Simulation summary

cubic dysprosium(III) oxide, substitutional iron impurity at the dysprosium site, on the 8a site with 6 O neighbours at a mean 2.28 Å | DD-RSH-CAM (remark: this charge state isn't settled) | distance from the Fe atom to its nearest neighbour, O (charge +3) 1.90 Å | displacement of the Fe atom from the lattice site (charge +3) 0.46 Å | distance from the Fe atom to its nearest neighbour, O (charge +1) 1.97 Å | displacement of the Fe atom from the lattice site (charge +1) 0.16 Å | distance from the Fe atom to its nearest neighbour, O (charge 0) 2.10 Å | displacement of the Fe atom from the lattice site (charge 0) 0.00 Å